Computed values

HSE06 hybrid DFT run on TlDyS2 in R-3m (remark: 4f levels left out) finished: theoretical Eg^dir = 3.21 eV, theoretical SOC-corrected band gap = 1.93 eV